First-principles data

PBE0-D3(BJ) predicts that the gas-phase reaction InMe2(NHiPr) → InMe2(NH2) + propene (remark: not checked against measurements) has a single-step enthalpy barrier at 298 K of 258.4 kJ mol⁻¹ and a Δ‡S (one step, 298 K, 1 bar) of 2 J/(mol K). PW6B95-D3(BJ)//ωB97X-D3(BJ) predicts that the exchange reaction MoOF4(g) + SiH2Cl2(g) → MoOClF3(g) + SiH2ClF(g) (remark: not checked against measurements) has a ΔH‡(298 K) relative to separated reactants on the singlet surface of 44.7 kJ mol⁻¹. PW6B95-D3(BJ)//ωB97X-D3(BJ) gives the exchange reaction TiF4(g) + Zn(C2H5)2(g) → Ti(C2H5)F3(g) + Zn(C2H5)F(g) (remark: not checked against measurements; the saddle lies below the separated products) a ΔH‡(298 K) relative to separated reactants on the singlet surface of 10.4 kJ mol⁻¹. ωB97M(2)//PBE0-D3(BJ) predicts that the gas-phase reaction HfH4 + H2O → HfH3(OH) + H2 (remark: not checked against measurements; the reactants first form a complex; the barrier from the reactants' complex may be much higher) has a single-step enthalpy barrier at 298 K from separated reactants of -55.9 kJ mol⁻¹. ωB97M(2)//PBE0-D3(BJ) gives the gas-phase reaction GaEt3 + NH3 → GaEt2(NH2) + C2H6 (remark: not checked against measurements; the barrier from the reactants' complex may be much higher) a single-step enthalpy barrier at 298 K from separated reactants of 69.1 kJ mol⁻¹. PBE0-D3(BJ) predicts that the gas-phase reaction V(NEtMe)4 → V(NHMe)(NEtMe)3 + C2H4 (remark: not checked against measurements) has a single-step enthalpy barrier at 298 K of 262.8 kJ mol⁻¹ and a Δ‡S (one step, 298 K, 1 bar) of -5 J/(mol K). r2SCAN-D4//PBE0-D3(BJ) predicts that the gas-phase reaction cyclo[CH(SiH3)CHCHCHCH] → CpH + SiH2 (remark: the same calculation in ωB97M-V missed its lab check on main-group barriers; the saddle lies below the separated products) has a single-step activation enthalpy at 298 K of 261.7 kJ mol⁻¹. r2SCAN-D4//PBE0-D3(BJ) predicts that the gas-phase reaction SiH3(NEt2) → SiH3(NHEt) + C2H4 (remark: not checked against measurements) has a single-step enthalpy barrier at 298 K of 273.3 kJ mol⁻¹. ωB97M-V//PBE0-D3(BJ) gives the gas-phase reaction CH2CHCHCH2 → CH2CCCH2 + H2 (remark: this method missed its lab check on main-group barriers) a single-step activation enthalpy at 298 K of 479.4 kJ mol⁻¹. ωB97M-V//ωB97X-D3(BJ) predicts that the vapor-phase oxidative addition (OA) step Co(CO)2(NO) + CH4 → CoH(CH3)(CO)2(NO) (remark: this method missed its lab check on activation energies; spin-contaminated) has a ΔH‡(298 K) relative to separated reactants on the singlet surface of 128.3 kJ mol⁻¹. RPBE//ωB97M-V predicts that the gas-phase reaction cyclo[C(CH3)(SiH3)CHCHCHCH] → cyclo[CH(CH3)CHCHCHCH] + SiH2 (remark: the same calculation in ωB97M-V missed its lab check on main-group barriers) has a single-step activation enthalpy at 298 K of 239.4 kJ mol⁻¹. r2SCAN-D4//PBE0-D3(BJ) predicts that the gas-phase reaction BMe2(NHtBu) → BMe2(NH2) + Me2C=CH2 (remark: not checked against measurements) has a single-step enthalpy barrier at 298 K of 305.2 kJ mol⁻¹. r2SCAN-D4//PBE0-D3(BJ) predicts that the gas-phase reaction Hf(NMe2)3(OEt) → Hf(NMe2)3(OH) + C2H4 (remark: not checked against measurements) has a single-step enthalpy barrier at 298 K of 259.5 kJ mol⁻¹. r2SCAN-D4//ωB97X-D3(BJ) predicts that the gas-phase reaction H2O + Si(OCH3)(OSiH3)3 → Si(OH)(OSiH3)3 + CH3OH (second reactant: a molecular model of a methoxy group; surface modeled: silica) (remark: not checked against measurements) has a ΔH‡(298 K) relative to separated reactants on the singlet surface of 259.6 kJ mol⁻¹. PBE0-D3(BJ) predicts that the gas-phase reaction Mo(NEtMe)5 → Mo(NHMe)(NEtMe)4 + C2H4 (remark: not checked against measurements) has a single-step enthalpy barrier at 298 K of 255.6 kJ mol⁻¹ and a Δ‡S (one step, 298 K, 1 bar) of -18 J/(mol K). PBE0-D3(BJ)//ωB97X-D3(BJ) gives the gas-phase addition of H2O to MoO2Cl2 to form MoO(OH)2Cl2 (remark: not checked against measurements) a ΔH‡(298 K) relative to separated reactants on the singlet surface of 66.7 kJ mol⁻¹.